Simulation summary

Q: What does r2SCAN meta-GGA give for hexagonal Ta2V3Si(10-10) [P63/mmc] (top layer half a plane of Si, then 2 V)?
A: The tensile surface stress τ averaged over in-plane directions is 2.4 N/m.

Task: estimate the r2SCAN meta-GGA result for cubic La4MgCo(111) [F-43m] (top layer 3 La, then 3 La and La).
Answer: work function Φ 2.96 eV

Q: What does r²SCAN+rVV10 give for a randomly substituted solid solution of AgIn0.5Ga0.5Te2 [I-42d]?
A: The volume per atom is 31.8 Å³/atom.

Task: estimate the HSE06 hybrid DFT result for Si on Hf's site next to Ta on Hf's site in HfO2 [Pca21] (remark: some electrons of Si_Hf–Ta_Hf(-4) may be the host's own; the host may rearrange around Si_Hf–Ta_Hf(-4)).
Answer: charge-state transition level (2-/4-) referenced to the VBM 5.44 eV and charge-state transition level (2-/4-) under the CBM 0.65 eV

Task: estimate the r²SCAN+rVV10 with HSE06 band edges result for the V_S defect in monoclinic Cu2MgSiTe3S [Cm] (under the most favorable growth conditions for the defect).
Answer: formation energy with the Fermi level at midgap 1.63 eV

Task: estimate the r²SCAN+rVV10 with HSE06 band edges result for monoclinic BaCa5Te6 [C2/m].
Answer: p-type Fermi-level pinning energy relative to the valence band maximum -0.43 eV and n-type doping limit below the CBM -1.06 eV

Task: estimate the r2SCAN meta-GGA result for the (110) surface of Pd21Ge8 [I41/a] (ending in Pd3Ge over Pd).
Answer: work function Φ 4.65 eV

Task: estimate the r²SCAN+rVV10 result for trigonal La3C2 [P-3m1].
Answer: layer thickness d (between outermost atomic centres) 6.03 Å, relaxation strain of the exfoliated layer -0.4 %, bulk layer spacing d 10.13 Å and min. interlayer contact length 4.67 Å

Q: What does r2SCAN meta-GGA give for a nearest-neighbor N_C–Al_Si pair in zinc-blende SiC?
A: The binding energy Eb (energy released on pairing) for (Al_Si-N_C)[0] from Al_Si[-] + N_C[+] is 1.04 eV.

Q: What does r²SCAN with HSE06 band edges give for Li on Zn's site in ZnWO3F2 [Cmcm] (remark: further charges may be stable)?
A: The charge-state transition level (0/-) referenced to the VBM is 1.37 eV and the charge-state transition level (0/-) under the CBM is 3.67 eV.

Q: What does r2SCAN meta-GGA give for the (100) surface of BaH2TeO2F4 [Pmn21] (ending in H over OF, from the bulk band edges)?
A: The CBM depth below vacuum is 1.80 eV.

Q: What does r²SCAN with HSE06 band edges give for the Te_Sb defect in monoclinic Sr2Sb2O2Se3 [C2/m] (remark: further charges may be stable; By its imaginary polar vibration the perfect crystal would distort at 0 K, and these numbers are for the undistorted form)?
A: The no-phonon line energy for electron trapping by the defect in charge state +1 is 0.64 eV, the relaxation energy for electron capture in charge state +1 is 0.52 eV, the mean phonon energy of the q → q − 1 electron-capture transition with q = +1 is 12 meV, the lower-bound Huang-Rhys factor for capture of an electron by the defect with charge +1 is 43.4 and the classical barrier for nonradiative electron capture in the +1 charge state is 0.01 eV.